rev-vdW-DF2 gives the bond-breaking step BH$_3$* → BH$_2$* + H* on chlorine-precovered molybdenum (110), 8.9 Cl nm⁻² (A = 1.12 nm²) a B-H distance in the transition state (breaking bond) of 1.77 Å, a magnitude of the transition state's imaginary frequency (rigid slab) of 665 cm-1, a net Bader charge on the adsorbate in the transition state of -0.80 e and a zero-point correction to the forward barrier of -0.06 eV.